| Compound | Symmetry | Case | Theory | Remark | Result |
|---|---|---|---|---|---|
| PtZr2Si2 | #12 | Hf_Zr defect, 1/14 substitution | HSE06 hybrid DFT | - | substitution energy 0.3 eV |
| CoAsS | Pca21 | (010) surface, 11.0 Å film | HSE06 hybrid DFT | - | theoretical smallest direct gap 1.105 eV |
| MnMg3O4 | #139 | (100) surface plane, 8.5 Å thick film | r2SCAN meta-GGA | not the ground state | surface energy 0.9 J/m² |
| AlPt3 | #127 | Sn_Al defect, 1/8 substitution | HSE06 hybrid DFT | - | density of states within about 0.4 eV of the Fermi level 0.407 states/eV per atom |